Calculated properties

crystal	symmetry	theory	volume [Å³/atom]
S6 Ti1 V1 Zr1	Cm, #8	rVV10	20.2